crystal; system; method; remark; result
α-cristobalite SiO2(101) with 4.9 single silanols per nm²; "band of the O-H stretch of OH bonded to Hf (the lower in wavenumber of 2 such; one mode per cell) at the reacting site after the step Hf-O-H* + SiH3(NiPr2) → Hf-O-SiH3* + HNiPr2 (earlier: HfCl4 binds at O-H and loses Cl as HCl, then H2O replaces the grafted group's Cl with OH, releasing HCl (three times)), 1.6 nm² cell"; rev-vdW-DF2; the product may have lower forms; average interatomic distance in the bonds that stretch 0.972 angstrom
amorphous InGaZnO4 (cooled at 270 K/ps); Zn atom (bonded to 4 O at 1.91 to 2.06 Å), defect-free, quenched sample 3; r2SCAN with semicore states; "such values missed their lab check; a learned potential made the glass"; zinc-67 quadrupolar coupling C_Q -19.4 MHz